DFT results

## AlAs [F$\bar{4}$3m], substitutional Be on the Al site at the Al-core 30° Shockley partial, Burgers vector 1/6⟨112⟩, line along ⟨110⟩, glide plane (111), core structure: glide set, with its core atoms paired along the line, one defect per 16.1 Å of line
dielectric-dependent r2SCAN hybrid on r2SCAN geometries results
remark: the same calculation in r2SCAN missed its lab check in Si; includes the potential of a charged line, which depends on the cell
defect–dislocation binding energy at midgap E$_F$, q = +1 at the core and q = -1 in the bulk, positive for attraction: 0.80 eV

## Si [Fd$\bar{3}$m], interstitial Mn in the core of the full 60° dislocation, Burgers vector 1/2⟨110⟩, line along ⟨110⟩, glide plane (111), core structure: glide set, with a 5/7 ring and its core atoms paired along the line, one defect per 15.4 Å of line
dielectric-dependent r2SCAN hybrid on r2SCAN geometries results
remark: the same calculation in r2SCAN missed its lab check
segregation energy to the dislocation for charge state +1, sign chosen so that positive means attraction: 0.71 eV

## GaAs [F-43m], Ga on As's site at the As core of the Lomer edge dislocation, Burgers vector 1/2⟨110⟩, line along ⟨110⟩, glide plane (001), core structure: 5/7 ring, one defect per 16.0 Å of line
r²SCAN results
remark: this method missed its lab check in Si; may be much too strong, as the cell's other dislocations add to the shear; includes the potential of a charged line, which depends on the cell; the crystal between the cell's cores is strongly sheared
segregation energy to the dislocation with E$_F$ at VBM + 0.24 eV, sign chosen so that positive means attraction: 1.22 eV
segregation energy to the dislocation with E$_F$ at VBM + 0.37 eV, sign chosen so that positive means attraction: 1.35 eV

## SiC [F$\bar{4}$3m], F_C substitutional defect at a 90° Shockley partial with Si core, Burgers vector 1/6⟨112⟩, line along ⟨110⟩, glide plane (111), core structure: glide set, with the double-period reconstruction, one defect per 12.3 Å of line
r²SCAN results
remark: this method missed its lab check in Si; an electronic state is unsure
segregation energy to the dislocation with E$_F$ at VBM + 0.52 eV, sign chosen so that positive means attraction: 1.76 eV
segregation energy to the dislocation with E$_F$ at VBM + 1.72 eV, sign chosen so that positive means attraction: 2.33 eV

## W [Im$\bar{3}$m], W-site Au impurity at the mixed dislocation (b = 1/2⟨111⟩, character angle 71°), Burgers vector 1/2⟨111⟩, line along ⟨111⟩, glide plane (110), one defect per 8.2 Å of line
RPBE on PBEsol geometries results
remark: the same calculation in r2SCAN missed its lab check
E$_b$ to the dislocation, positive if attractive: 1.33 eV

## BAs [F-43m], C on As's site at the As core of the 90° Shockley partial, Burgers vector 1/6⟨112⟩, line along ⟨110⟩, glide plane (111), core structure: glide set, with the double-period reconstruction, one defect per 13.5 Å of line
HSE06 on r2SCAN geometries results
remark: the same calculation in r2SCAN missed its lab check in Si; includes the potential of a charged line, which depends on the cell
segregation energy to the dislocation for charge state -1, sign chosen so that positive means attraction: 1.31 eV

## ZnSe [F$\bar{4}$3m], Cu_i at the 30° Zn-core Shockley partial, Burgers vector 1/6⟨112⟩, line along ⟨110⟩, glide plane (111), core structure: glide set, unreconstructed, one defect per 16.0 Å of line
r²SCAN results
remark: this method missed its lab check in Si; only the best place tried, as it's hardly bound or is repelled; includes the potential of a charged line, which depends on the cell
segregation energy to the dislocation for charge state +1, sign chosen so that positive means attraction: -0.05 eV

## GaN [P63mc], Be on Ga's site at the perfect basal screw dislocation, Burgers vector 1/3⟨11-20⟩, line along ⟨11-20⟩, core structure: shuffle set, in the middle of a six-membered ring, one defect per 12.7 Å of line
r²SCAN results
remark: this method missed its lab check in Si
segregation energy to the dislocation for charge state -1, sign chosen so that positive means attraction: 0.71 eV

## AlN [P6$_3$mc], gallium on the aluminum site at the undissociated basal-plane screw dislocation, Burgers vector 1/3⟨11-20⟩, line along ⟨11-20⟩, core structure: shuffle set, in the middle of a six-membered ring, one defect per 12.4 Å of line
r²SCAN results
remark: this method missed its lab check in Si
segregation energy to the dislocation for charge state 0, sign chosen so that positive means attraction: 0.24 eV

## ZnO [P6$_3$mc], nitrogen on the oxygen site at the undissociated basal-plane screw dislocation, Burgers vector 1/3⟨11-20⟩, line along ⟨11-20⟩, core structure: shuffle set, in the middle of a six-membered ring, one defect per 12.9 Å of line
HSE06 on r2SCAN geometries results
remark: the same calculation in r2SCAN missed its lab check in Si
segregation energy to the dislocation with E$_F$ at VBM + 0.03 eV, sign chosen so that positive means attraction: 2.71 eV
segregation energy to the dislocation with E$_F$ at VBM + 2.46 eV, sign chosen so that positive means attraction: 0.16 eV

## GaP [F-43m], Mg on Ga's site at the P core of the 30° Shockley partial, Burgers vector 1/6⟨112⟩, line along ⟨110⟩, glide plane (111), core structure: glide set, with its core atoms paired along the line, one defect per 15.4 Å of line
r²SCAN results
remark: this method missed its lab check in Si; includes the potential of a charged line, which depends on the cell
segregation energy to the dislocation with E$_F$ at VBM + 0.29 eV, sign chosen so that positive means attraction: 0.68 eV
segregation energy to the dislocation with E$_F$ at VBM + 1 eV, sign chosen so that positive means attraction: 0.68 eV

## Au [Fm-3m], Y on Au's site at the 1/2⟨110⟩ 60° dislocation, Burgers vector 1/2⟨110⟩, line along ⟨110⟩, glide plane (111), one defect per 8.7 Å of line
r2SCAN on PBEsol geometries results
remark: this method missed its lab check in other metals
E$_b$ to the dislocation, positive if attractive: 0.29 eV

## GaSb [F$\bar{4}$3m], substitutional Si on the Sb site at the Sb-core 30° Shockley partial, Burgers vector 1/6⟨112⟩, line along ⟨110⟩, glide plane (111), core structure: glide set, with its core atoms paired along the line, one defect per 17.3 Å of line
HSE06 on r2SCAN geometries results
remark: the same calculation in r2SCAN missed its lab check in Si; includes the potential of a charged line, which depends on the cell; an electronic state is unsure
segregation energy to the dislocation for charge state -1, sign chosen so that positive means attraction: 0.26 eV

## CdTe [F-43m], Sn on Cd's site at the Te core of the 30° Shockley partial, Burgers vector 1/6⟨112⟩, line along ⟨110⟩, glide plane (111), lowest core structure found, one defect per 18.5 Å of line
HSE06 on r2SCAN geometries results
remark: the same calculation in r2SCAN missed its lab check in Si; includes the potential of a charged line, which depends on the cell
defect–dislocation binding energy (>0 attractive), Fermi level 57% up the band gap, core charge +2, bulk charge +1: 0.89 eV
segregation energy to the dislocation for charge state +2, sign chosen so that positive means attraction: 1.10 eV
segregation energy to the dislocation for charge state +1, sign chosen so that positive means attraction: 0.70 eV

## Nb [Im$\bar{3}$m], Co solute substituting for Nb at the screw dislocation with Burgers vector 1/2⟨111⟩, Burgers vector 1/2⟨111⟩, line along ⟨111⟩, one defect per 8.5 Å of line
RPBE on PBEsol geometries results
remark: the same calculation in r2SCAN missed its lab check in other metals; only the best place tried, as it's hardly bound or is repelled
E$_b$ to the dislocation, positive if attractive: -0.02 eV

## InP [F-43m], interstitial Cu at the P core of the perfect 60° dislocation, Burgers vector 1/2⟨110⟩, line along ⟨110⟩, glide plane (111), core structure: glide set, with a 5/7 ring and a single period, one defect per 16.7 Å of line
r²SCAN results
remark: this method missed its lab check in Si; includes the potential of a charged line, which depends on the cell
segregation energy to the dislocation with E$_F$ at VBM + 0.53 eV, sign chosen so that positive means attraction: 1.46 eV
segregation energy to the dislocation with E$_F$ at VBM + 0.89 eV, sign chosen so that positive means attraction: 1.46 eV